## ZnTa2O6 (zinc tantalate) (space group P4_2/mnm), Na replacing Ta, 1 out of 8
BEEF-vdW results
remark: doubtful: the moment doesn't fit the electron count, so bands are partly filled on this k-mesh
calculated widest gap near the Fermi level: 2.704 eV
calculated gap between filled and empty levels: 0.000 eV
observed: undoped ZnTa2O6 (Pbcn): band gap = 4.36 eV

## MoNbS3Se, As replacing Se in a sheet, 1 out of 6
PBEsol results
calculated widest gap near the Fermi level: 1.251 eV
calculated gap between filled and empty levels: 0.000 eV

## Cu3Ca (space group R-3m), Cd replacing Ca, 1 out of 8
PBEsol results
substitution energy: 1.20 eV

## CrFeCo4Al2 (space group R-3m)
AM05 results
density of states within about 0.4 eV of the Fermi level: 0.735 states/eV per atom
spin polarisation near the Fermi level: 55.62 %
largest spin moment on one atom: 2.638 μB

## Sc3AsS2 (space group P-3m1), Sb replacing As, 1 out of 4
r2SCAN results
lattice constant a: 3.776 Å
lattice constant c: 9.230 Å
mean distance from the doped site to its 6 nearest neighbours: 2.804 Å
change in volume per atom: 1.996 %

## (10-10) ZnCo3 surface (space group R-3m), 4.3 Å thick film
HSEsol results
density of states within about 0.2 eV of the Fermi level: 0.227 states/eV per atom
spin polarisation near the Fermi level: 0.44 %
largest spin moment on one atom: 2.114 μB

## (10-10) Al2InC surface (space group P6_3/mmc), 13.5 Å thick film
PBEsol results
mean distance to the nearest neighbour: 2.235 Å
distance between the film's outermost nuclei: 12.26 Å
shortest distance between two atoms: 1.972 Å

## Ti4MgO8 (space group I-4m2), neutral Mg-on-Ti antisite, supercell size: 26 atoms, reference: pure elements
vdW-DF2 results
remark: doubtful: it includes the strain energy of another functional's geometry
formation energy: 0.01 eV

## HfSeH2 (space group R3m), neutral Hf vacancy, 32-atom cell
HSE06 results
remark: doubtful: the moment doesn't fit the electron count, so bands are partly filled on this k-mesh
calculated widest gap near the Fermi level: 0.866 eV
calculated gap between filled and empty levels: 0.000 eV
net spin moment of the cell: 1 μB
largest spin moment on one atom: 0.287 μB

## Hf5Ru4Co (space group P4/mmm), (101) surface, 12.5 Å film
r2SCAN results
surface energy: 2.80 J/m2

## Al4Ti2Hf (space group I4/mmm), In replacing Al, 1 out of 16
MS2 results
remark: doubtful: it includes the strain energy of another functional's geometry
substitution energy: 0.52 eV

## InAlPSb (space group P1), neutral In vacancy (site 2 of 4), 32-atom cell
r²SCAN+D4 results
remark: doubtful: the moment doesn't fit the electron count, so bands are partly filled on this k-mesh
net spin moment of the cell: 1.909 μB
largest spin moment on one atom: 0.304 μB